formula & symmetry & system & functional & position of the highest filled 4f level by r2SCAN+U [eV] & position of the lowest empty 4f level by r2SCAN+U [eV] \\
\hline
Zn₂EuP₂ & P-3m1 & U: 5, valence: 2 & r²SCAN+U, with Eu²⁺ and U = 5 eV & -1.3 & 8.8 \\
EuLa₃O₄Se₂ & Pm & U: 5, valence: 3 & r²SCAN+U, with Eu³⁺ and U = 5 eV & -5.4 & 0.4 \\